Compound & Symmetry & Case & Theory & Remark & Result \\
\hline
Si2CGe & P3m1 & (11-20) surface, 6.8 Å film & DFT-LDA & doubtful: it includes the strain energy of another functional's geometry & surface energy 0.56 J/m2 \\
IrCo4 & C2/m & (001) surface, 10.7 Å film & PET-OMat-S (machine-learned potential) & - & surface energy 2.70 J/m2 \\
SrCaTiSnO6 & Pmmm & - & vdW-DF-C09 & doubtful: the cell and its end members may not have kept one structure & energy of mixing from Sr2TiSnO6 and Ca2TiSnO6 in the P4/mmm structure 1.182 meV/atom \\
GeSiO4 & P2/c & (001) surface, 9.3 Å film & HSE03 & - & computed smallest direct gap 4.724 eV \\